When the gas-phase reaction AlF3 → AlF2 + F is calculated with PBE0-D3(BJ), the length of the Al-F bond to the dissociating ligand before dissociation is 1.629 Å, the overall Wiberg-Mayer bond order between the leaving ligand and the rest of the complex is 0.67, the inverse compliance constant of the breaking bond is 509 N/m, the net Bader charge on the leaving group in the reactant is -0.86 e and the ΔE_elec for dissociation into unrelaxed fragments is 624 kJ/mol.